DFT results

[DFT (r2SCAN)] Sc₃Ir₄Al (space group Pmmm), (112) facet: surface energy σ = 2.04 J/m^2